Calculated properties

CaPdAlSi2 in #119
functional: LDA
density of electronic states g(E) within roughly 0.2 eV on either side of the Fermi level: 0.224 states/eV per atom

YAlF6 in #225, biaxially strained by -3% in the (001) plane
functional: PET-OMat-S (machine-learned potential)
strain energy per atom: 25.48 meV/atom
mean in-plane normal stress in the tension-positive convention: -9.042 GPa